Calculated properties

crystal & space group & case & functional & remark & result \\
\hline
Cu on the Si site at the (110) twin boundary in MnP-type NiSi & - & solute coverage of 1.47 nm⁻² & PBEsol & not checked against measurements & segregation energy from the same sort of site in bulk NiSi (negative if bound) at the most stable site -0.66 eV \\
W native oxide, modeled as a-WO$_3$ with 4.1 OH/nm² & - & inhibitor layer of ethanol (bound by EtOH + OH* → C2H5O* + H2O), supercell area 1.46 nm², surface density 0.7 molecules per nm² & r2SCAN+rVV10 & one patch of a glass that a learned potential made; this layer may not form & HOMO level of the slab relative to vacuum -7.95 eV; conduction band minimum of the slab relative to vacuum -5.15 eV \\
t-phase Hf$_{0.5}$Zr$_{0.5}$O$_2$ (space group P42/nmc) with 12.5 cation% Al and 12.5 cation% Ta & - & unstressed, disorder represented by a single Hf$_{12}$Zr$_{12}$Al$_4$Ta$_4$O$_{64}$ quasirandom cell & r2SCAN+rVV10 & the tetragonal cell is distorted, and is tetragonal only on average & CN_eff(Al) 4.5; d$_{mean}$(Al), bond length 1.857 Å; CN_eff(Hf) 6.2; d$_{mean}$(Hf), bond length 2.105 Å; CN_eff(Zr) 6.4; d$_{mean}$(Zr), bond length 2.130 Å \\
gas-phase dissociative ionization e⁻ + InMe(OiPr) → InMe + OiPr⁺ (rearranged) + 2 e⁻ & - & - & CCSD(T)//ωB97X-D3(BJ) & not checked against measurements & 0 K thermochemical threshold energy 7.63 eV \\
elementary step MoO$_2$Cl$_2$(ads) + H(ads) → MoO$_2$Cl(ads) + HCl(ads) on the Si-terminated (110) surface of Mo$_5$Si$_3$ & - & - & rev-vdW-DF2 & this method puts whole depositions too far uphill & Δ$_r$E for separately adsorbed species 1.12 eV \\
a-InGaZnO (In:Ga:Zn = 3:2:1) & - & Zn atom (bonded to 4 O; 1.68 Å from the defect) at an O vacancy (charge 0; the missing O was bonded to 2 In, 1 Ga and 1 Zn; nearest metals Zn at 1.7 Å, Ga at 1.7 Å, In at 2.6 Å, In at 3.0 Å and In at 3.7 Å) & r²SCAN & such values missed their lab check; a learned potential made the glass; the sign means little, as η is near 1 & ⁶⁷Zn C_Q -12.0 MHz; electric-field-gradient (EFG) asymmetry η 1 \\
the aqueous cleavage of the Si-O bond of Si(CH2NH2)(OH)2-OSiH3 (a cluster model of a low-k film or a silane's monolayer) by HF & - & 3 further explicit waters, etchant at 1 mol/L, associative path & r2SCAN-D4/SMD//B3LYP-D4 & this method missed its lab check & largest free energy barrier at 25 °C measured from the reactants or any preceding minimum 48.2 kJ mol⁻¹; log10 k (Eyring, per bond, k in s⁻¹, 25 °C, 1 M etchant) 4.4 \\
a-In-Zn-O (cation ratio In:Zn = 1:1) & - & In atom (bonded to 6 O at 2.13 to 2.50 Å), sample 1, generated by quenching, no defect introduced & r²SCAN & such values missed their lab check, which had only other elements; a learned potential made the glass & C_Q(¹¹⁵In) -129 MHz; electric-field-gradient (EFG) asymmetry η 0.64 \\
BN & F-43m & Sn on B's site, charge +1, no free-carrier scattering, 1e20 defects/cm³ & r2SCAN + T-matrix and Boltzmann transport & this method missed its lab check on dopants that give free carriers & LTC at 300 K with the defect modelled solely by its mass difference ΔM 329 W/(m K) \\
gaseous [Mo(OMe)4]2 & - & - & ωB97M(2)//PBE0-D3(BJ) & a ground state's spin is unsure & energy of the quintet relative to the singlet 4.9 kJ/mol \\
glassy InGaZnO$_4$ & - & Ga atom (neighbours O at 1.95, 1.97, 2.05, 2.07 and 2.07 Å; H at 1.70 Å; nearest metal Ga at 3.02 Å; 1.7 Å from the defect) at interstitial H (charge -1; as H on metal; nearest metals Ga at 1.7 Å, Zn at 1.8 Å, Ga at 2.9 Å, Zn at 2.9 Å and Ga at 3.2 Å) & LAK ΔSCF on r2SCAN geometries & not checked against measurements; a learned potential made the glass; usually not the lowest form at this charge; without the cell's charged background, about 0.2 eV higher per unit of positive charge & ΔE$_B$(Ga 2p) with respect to the pristine-film Ga average -0.28 eV \\
Zn(C$_2$H$_5$)$_2$(a) → Zn(C$_2$H$_5$)(a) + C$_2$H$_5$(a) on the cobalt (0001) surface & - & - & r2SCAN+rVV10//rev-vdW-DF2 & the same calculation in rev-vdW-DF2 missed its lab check; it probably has a faster way to split; no saddle, as the path falls straight to the products; a reactant or product has no intact minimum & barrier along the proposed path, relative to the gas-phase reactant -1.56 eV \\
bare Ge(100) p(2×2) surface with tilted dimers & - & F atom (bonded to Ge of the surface; one of 3 alike) of reacted ClF3 (split into Cl (on Ge) and 3 × F (on Ge)), adsorbed at an areal density of 0.78/nm² & r2SCAN ΔSCF on r2SCAN+rVV10 geometries & other products may be lower & binding energy E$_b$ of the fluorine 1s level with respect to the vacuum level of the surface without adsorbates (calibrated to one measured line) 688.79 eV \\
elementary step cyclo[C(C(C)(CH$_3$))CCC(CH)CHCH]* -> cyclo[C(C(C)(CH$_3$))CCC(C)CHCH]* + H* on the Ru(0001) surface & - & - & rev-vdW-DF2 & - & length of the breaking C-H bond in the transition state 1.57 Å; transition-state imaginary-mode wavenumber with immobile slab atoms, sign dropped 797 1/cm; net Bader charge of the adsorbate at the transition state -1.28 e; zero-point energy correction to the forward activation energy -0.13 eV \\
zinc-blende GaP & No. 216 & In substituting for Ga, electrically neutral & PBEsol (partly with r2SCAN force constants) + T-matrix & not checked against measurements & resonance frequency for phonon scattering 2.1 THz \\
a-In-Zn-O (cation ratio In:Zn = 2:1) & - & Zn atom (bonded to 4 O; 3.59 Å from the defect) at an O vacancy (charge +2; the missing O was bonded to 1 In and 3 Zn; nearest metals Zn at 2.0 Å, Zn at 2.0 Å, Zn at 2.3 Å, In at 2.7 Å and In at 3.3 Å) & r²SCAN & such values missed their lab check; a learned potential made the glass & ⁶⁷Zn C_Q 18.5 MHz; electric-field-gradient (EFG) asymmetry η 0.69 \\